TaNbVWTe8 (Cm) by r2SCAN meta-GGA -> density of states N(E) averaged over approximately E$_{F}$ ± 0.4 eV 0.395 states/eV per atom, spin polarization near E$_{F}$ -6.05 %, maximum site-projected spin moment 1.612 Bohr magnetons
Nb$_{4}$Ti$_{4}$Si$_{5}$Ge$_{3}$ (Pm), point defect As$_{Si}$ (site 3 of 5), 1 out of 10 by HSE06 hybrid DFT -> density of states N(E) averaged over approximately E$_{F}$ ± 0.4 eV 0.390 states/eV per atom
hexagonal Pd2Ge (P-62m), Bi substituting for Ge (site 1 of 2), 16.7% Bi by MVS -> density of states N(E) averaged over approximately E$_{F}$ ± 0.4 eV 0.205 states/eV per atom
AuPd$_{3}$La$_{2}$As$_{4}$ (P-4m2), neutral point defect V$_{As}$ (site 3 of 3), 30 atoms per supercell by HSE06 hybrid DFT -> density of states N(E) averaged over approximately E$_{F}$ ± 0.4 eV 0.307 states/eV per atom
RuSrGe$_{3}$ (P6$_{3}$/mmc), (11-20)-oriented surface, slab thickness = 9.2 Å by DFT (PBEsol) -> density of states N(E) averaged over approximately E$_{F}$ ± 0.4 eV 0.581 states/eV per atom
AlCr$_{4}$B$_{6}$ MAB phase, point defect Ge$_{Al}$, 1 out of 4 by HSE06 hybrid DFT -> density of states N(E) averaged over approximately E$_{F}$ ± 0.4 eV 0.248 states/eV per atom
TiMg (P4/nmm), point defect Mn$_{Mg}$, 1 out of 18 by r2SCAN+rVV10 -> density of states N(E) averaged over approximately E$_{F}$ ± 0.4 eV 0.610 states/eV per atom, spin polarization near E$_{F}$ -9.23 %, maximum site-projected spin moment 4.251 Bohr magnetons
InFe$_{2}$Ba$_{3}$O$_{9}$ (P-3m1) by HISS -> density of states N(E) averaged over approximately E$_{F}$ ± 0.4 eV 0.093 states/eV per atom, spin polarization near E$_{F}$ 99.84 %, maximum site-projected spin moment 3.575 Bohr magnetons
AgPtY (P2$_{1}$/m) by r2SCAN meta-GGA -> density of states N(E) averaged over approximately E$_{F}$ ± 0.4 eV 0.437 states/eV per atom
CoFe$_{4}$B$_{2}$Si (Fmmm) by optPBE-vdW -> density of states N(E) averaged over approximately E$_{F}$ ± 0.4 eV 1.026 states/eV per atom, spin polarization near E$_{F}$ -45.13 %, maximum site-projected spin moment 1.614 Bohr magnetons
NbAu2 (P6/mmm), Pd substituting for Nb, 1 in 9 by HSE06 hybrid DFT -> density of states N(E) averaged over approximately E$_{F}$ ± 0.4 eV 0.313 states/eV per atom
Co$_{3}$Ir$_{2}$ (I4/mmm), point defect Pd$_{Ir}$, 1 out of 10 by DFT-LDA -> density of states N(E) averaged over approximately E$_{F}$ ± 0.4 eV 1.311 states/eV per atom, spin polarization near E$_{F}$ -22.26 %, total spin magnetic moment of the cell 21.73 Bohr magnetons, maximum site-projected spin moment 1.612 Bohr magnetons
A15 Cr$_{3}$Ge, point defect Pt$_{Ge}$, 1 out of 8 by DFT (PBEsol) -> density of states N(E) averaged over approximately E$_{F}$ ± 0.4 eV 0.776 states/eV per atom
In$_{3}$Au$_{2}$Sb (P-4m2), point defect Ga$_{Au}$, 1 out of 8 by optB88-vdW -> density of states N(E) averaged over approximately E$_{F}$ ± 0.4 eV 0.381 states/eV per atom
orthorhombic platinum monosilicide by SCAN -> density of states N(E) averaged over approximately E$_{F}$ ± 0.4 eV 0.215 states/eV per atom
L12 Ir$_{3}$Ta (Pm-3m), point defect Cd$_{Ta}$, 1 out of 8 by HISS -> density of states N(E) averaged over approximately E$_{F}$ ± 0.4 eV 0.249 states/eV per atom